compound, case, theory, remark, net Hf growth per cycle (400 °C) [atoms/nm²], net Si growth per cycle (400 °C) [atoms/nm²]
"AB-type thermal ALD of HfSi (A = HfF4, B = Si2H6) on Si-terminated HfSi(210) (lattice constants b < c < a)", "doses: 10 Pa for 2 s then 100 Pa for 10 s, with 5 s purges", a mean-field microkinetic model on RPBE//rev-vdW-DF2 (worse than guessing on published processes), "this model missed its lab check; some by-products' volatility is assumed; no growth of HfSi; that may be false, as this functional puts deposition too far uphill", 0.00, 0.00